Simulation summary

Compound, Symmetry, Theory, Formation energy [eV per atom]
Ag2HgSiS2Se2, "C2, No. 5", DFT-r2SCAN, -0.38